At the r²SCAN level, CoSi3P3 (P2_1) shows a density ρ of 3.65 g/cc, a signed distance to the hull of all other phases (positive above) of -6 meV/atom and a cohesive energy of 4.45 eV per atom.
According to HSE06, Mn2PrO5 (Pbam) has a density ρ of 5.88 g/cc and a signed distance to the hull of all other phases (positive above) of -87 meV/atom. Measurements on Mn2PrO5 (Pbam) find a density of 5.9 g/cm³ (X-ray).
At the RPBE level, a (001)-oriented surface of Sn6Co4Sm (I-42m) shows a hydrogen adsorption energy calculated with the RPBE functional of -0.52 eV, an OH adsorption energy (RPBE) of -0.54 eV and a RPBE adsorption energy difference ΔE_H − ΔE_OH of 0.02 eV.
According to r²SCAN+D4, TiSe3 (P2_1/m) has a ΔEf of -0.97 eV per atom.
At the r²SCAN level, a (20-1)-oriented surface of Sn11MgBa4O16 (Pm) shows a surface energy σ of 0.44 J/m².
At the r²SCAN with the RPA's correction level, the neutral N vacancy in Sc2YN3 (P-3m1) shows a formation energy of a neutral N vacancy including the random phase approximation correction of 2.96 eV.
At the the free ion's multiplets level, Al4CoAm2Ge2 (I4/mmm) shows an effective magnetic moment of the free f ion at 300 K of 1.1 Bohr magnetons.
According to r²SCAN, La3CO2 (Immm) has a V/N of 18.4 A^3/atom.
According to r²SCAN, FeBe3 (Pm-3m) has a zone-center phonon frequency shift due to spin-phonon coupling of 4 cm-1 and a lowest Γ-point optical phonon frequency across both magnetic orders of 441 cm-1.
At the r²SCAN level, Ta8Zr7MgC16 (P-1) shows a total magnetic moment per atom of 0.00 μB/atom.
According to HSE06, Ga5CuTe8 (P-42m) has a calculated minimum direct energy gap of 1.10 eV, a calculated Eg^SOC of 0.78 eV, a density ρ of 5.58 g/cc and a signed distance to the hull of all other phases (positive above) of 8 meV/atom.
At the r²SCAN level, a (111)-oriented surface of PtFe5 (Cmmm) shows a WF of 4.09 eV.
According to r²SCAN, Bi8Ni3Gd4 (P-4m2) has an elongation of the Wulff shape of 1, a Wulff shape flatness of 1.2, an average surface energy of the equilibrium crystal shape of 0.69 J/m², a formation energy of a 5 nm nanoparticle of -0.400 eV per atom and a Wulff crystal sphericity of 0.93.
According to r²SCAN, a (100)-oriented surface of AlNb6Sb (Pm-3) has a surface energy σ of 2.08 J/m².
At the r²SCAN level, a (100)-oriented surface of La2CaGeO6 (P2_1/c) shows a surface energy σ of 1.06 J/m².
According to r²SCAN, the (101) surface of Sc2Ta2C3 (C2/m) has a WF of 3.40 eV.